Calculated properties

According to r2SCAN, ZrTiFe2Ir2In2 in P-4m2 has a ΔHf of -0.34 eV per atom.
At the rev-vdW-DF2 level, MnCoS2 in P-4m2 shows a ΔHf of -0.65 eV per atom.
At the MS2 level, SbGaO2Se in P4mm shows a ΔHf of -1.20 eV per atom.
At the SCAN level, tetragonal Hg1 Li8 in No. 139 (remark: doubtful: it includes the strain energy of another functional's geometry) shows a ΔHf of -0.18 eV per atom.
According to rSCAN, tetragonal Al1 Po2 Tl1 in No. 140 has a ΔHf of -0.36 eV per atom.
According to r2SCAN, cubic lutetium polonide (LuPo) in No. 225 (remark: doubtful) has a ΔHf of -0.82 eV per atom.
According to HSE06, orthorhombic Pd1 Si1 Ti1 in No. 62 has a ΔHf of -0.96 eV per atom.
At the optPBE-vdW level, rhombohedral Ag2 Cl6 Na1 Sc1 in No. 146 (remark: doubtful) shows a ΔHf of -1.60 eV per atom.
According to optB88-vdW, tetragonal Hg1 Te7 Zn6 in No. 119 (remark: doubtful: it includes the strain energy of another functional's geometry) has a ΔHf of -0.30 eV per atom.
At the PBEsol level, trigonal As1 O6 Sb1 Sr1 in No. 162 shows a ΔHf of -1.92 eV per atom.
At the PET-MAD-S 1.6 (machine-learned potential) level, trigonal Al1 B2 In1 P4 in No. 156 shows a ΔHf of -0.13 eV per atom.
At the r2SCAN level, MgTi4N5 in Immm shows a ΔHf of -1.81 eV per atom.
At the rev-vdW-DF2 level, trigonal Mo1 O2 Sn1 in No. 156 shows a ΔHf of -1.31 eV per atom.
At the SevenNet-l3i5 (machine-learned potential) level, tetragonal Cr1 Pt3 Si4 Y2 in No. 115 shows a ΔHf of -0.96 eV per atom.
At the PBEsol level, rhombohedral Hg4 Se2 Sn1 Te3 in No. 160 shows a ΔHf of -0.13 eV per atom.
At the LDA level, tetragonal Co5 P2 Y2 in No. 123 shows a ΔHf of -0.67 eV per atom.
At the PET-OMat-S (machine-learned potential) level, orthorhombic Ca1 Ge1 Pd3 in No. 74 shows a ΔHf of -0.61 eV per atom.
According to rVV10, orthorhombic Co1 Fe1 Pt2 in No. 47 has a ΔHf of -0.12 eV per atom.
At the PBEsol level, rhombohedral Al4 Ru3 in No. 166 shows a ΔHf of -0.47 eV per atom.
According to SevenNet-0 (machine-learned potential), tetragonal Cu3 Fe7 Ni2 Pd2 in No. 99 has a ΔHf of 0.08 eV per atom.
At the PET-OMat-S (machine-learned potential) level, tetragonal Al4 Co2 Rh1 Ru1 in No. 139 shows a ΔHf of -0.74 eV per atom.
At the PBEsol level, monoclinic Al5 Bi2 Ga1 P1 Sb3 in No. 8 shows a ΔHf of -0.08 eV per atom.
According to SCAN+rVV10, orthorhombic lead orthosilicate (Pb2SiO4) in No. 62 (remark: doubtful: it includes the strain energy of another functional's geometry) has a ΔHf of -2.05 eV per atom. Experiment gives Pb2SiO4 (phase not stated) a formation enthalpy of -1369 kJ/mol (298 K).
At the r2SCAN level, hexagonal Hf2 In1 P1 in No. 194 shows a ΔHf of -0.86 eV per atom.